S on the N site (next to 1 Al and 4 Sc) in ScAl2N3 [No. 164] (site fraction 1/18) was studied in BLYP (remark: doubtful: the moment doesn't fit the electron count, so bands are partly filled on this k-mesh), where its total spin moment m_s of the cell equals 0.747 μB and its largest local magnetic moment (spin contribution) equals 0.114 μB.